crystal, case, functional, remark, Wiberg bond order from Ni to the ligand's O on N, Wiberg bond order from Ni to the ligand's carbonyl O, Wiberg index of the nickel–water bond
aqueous [Ni(C2H4NO2)(H2O)4]⁺, "octahedral, triplet, ligand bound by 1 O on N and 1 carbonyl O, protonated at amide N; ligand, in any protonation state: acetohydroxamate", ωB97M-V/SMD//B3LYP-D4 with no outer waters, a structure keeps a stray imaginary mode, 0.23, 0.20, 0.15